Calculated properties

Compound	Space group	Theory	Lowest optical phonon at the zone centre (negative if imaginary) [cm⁻¹]
tetragonal In2SSn	I-42d, tetragonal	DFT-LDA	37.98